{"formula": "cubic-derived (Fm-3m) HfO2 (111) film with 5 layers of metal ions and vacuum on both sides", "case": "HF adsorbed on both faces, 1 per 44 Å² on each", "xc": "r2SCAN+rVV10", "remark": "not checked against measurements; the film left that phase as it relaxed, and what it became depends on the search; the bare film was held to its symmetry", "energy change from the bare film (per HF taken up, negative if favorable) [eV]": -2.705}